Simulation summary

We ran r2SCAN on interstitial F solute at the symmetric tilt grain boundary of θ-CuAl2 with boundary plane (101) and tilt axis [010] (one solute atom per 0.92 nm²) (remark: not checked against measurements; a lower structure of the clean boundary exists) and found that its ground-state-site segregation energy from an interstitial site in bulk CuAl2 (negative if energetically favourable) is -0.66 eV.